Computed values

compound  symmetry  system  theory  total magnetic moment per atom [μ_B/atom]
Co4 Hf3 V1  P4/mmm  -  N12  0.51
Fe1 Li1 O6 Sn2  R3  parallel spins  WC+U  0.50